First-principles data

According to r2SCAN on HSE06 geometries, O on N's site next to Si on Al's site in wurtzite AlN (P63mc) (charge -1, spin 1/2, about Cs symmetry, nucleus: Al with 1 O at 1.82 Å and 3 N at 1.90 to 1.98 Å, 2.87 Å from the atom with the most spin, mean of 2 alike) has an e²qQ/h of ²⁷Al of -3.51 MHz and a N↑ − N↓ in the atom's Voronoi cell of 0.124 electrons.
At the DD-PBE0 on HSE06 geometries level, aluminum-site tantalum in sapphire (Al2O3) (charge -3, spin 1/2, about C1 symmetry, nucleus: Al with 3 O at 1.83 to 1.93 Å, 2.54 Å from the atom with the most spin) (remark: this charge is never the stable one) shows an e²qQ/h of ²⁷Al of 11.5 MHz and a N↑ − N↓ in the atom's Voronoi cell of -0.002 electrons.